Compound  Space group  System  Theory  Result
Tb₂MgGe₂ (201) surface  P4/mbm  -  PBEsol  vacuum work function 3.76 eV
SbAs₃Te₆  P2₁/m  non-spin-polarized  r2SCAN+rVV10  density ρ 5.90 g/cm3; energy of cohesion 2.71 eV per atom